DFT results

crystal, space group, case, method, remark, result
Ca2Pt2Cd, Immm, -, DFT-PBEsol, not checked against measurements, "product of bulk resistivity and electron mean free path for current along a, with constant mean free path 11.1 ×10⁻¹⁶ Ω m²; product of bulk resistivity and electron mean free path for current along b, with constant mean free path 14.0 ×10⁻¹⁶ Ω m²; ρ₀λ product along c (constant mean free path approximation) 20.7 ×10⁻¹⁶ Ω m²; (ρ₀λ)_avg, average over transport directions, constant mean free path 14.3 ×10⁻¹⁶ Ω m²"
tantalum sulfide (TaS3), C2/m, "relaxed using the r2SCAN functional, b the shortest axis and a the longest", DFT-r2SCAN, "without dispersion, so weakly bound layers or chains may lie too far apart", "ρλ product (constant mean free path, from the direction-averaged conductivity) 69.2 ×10⁻¹⁶ Ω m²"
ScPtGa intermetallic, Pnma, -, RPBE, not checked against measurements, "product of bulk resistivity and electron mean free path for current along a, with constant mean free path 9.96 ×10⁻¹⁶ Ω m²; product of bulk resistivity and electron mean free path for current along b, with constant mean free path 13.9 ×10⁻¹⁶ Ω m²; ρ₀λ product along c (constant mean free path approximation) 23.6 ×10⁻¹⁶ Ω m²; (ρ₀λ)_avg, average over transport directions, constant mean free path 14.0 ×10⁻¹⁶ Ω m²"
niobium boride (Nb3B4), Immm, -, DFT-r2SCAN, not checked against measurements, "product of bulk resistivity and electron mean free path for current along a, with constant mean free path 8.77 ×10⁻¹⁶ Ω m²; product of bulk resistivity and electron mean free path for current along b, with constant mean free path 10.9 ×10⁻¹⁶ Ω m²; ρ₀λ product along c (constant mean free path approximation) 12.5 ×10⁻¹⁶ Ω m²; (ρ₀λ)_avg, average over transport directions, constant mean free path 10.5 ×10⁻¹⁶ Ω m²"